Calculated properties

At the MACE-MPA-0 (machine-learned potential) level, C substituting for O (site 2 of 2) in NaBaTa2O6 (C2/m, monoclinic) (1 in 18) shows a substitution energy of 5.65 eV.

At the MS1 level, the (110) surface of WMo3 (Fm-3m) (8.9 Å film) shows an electron work function of 4.60 eV.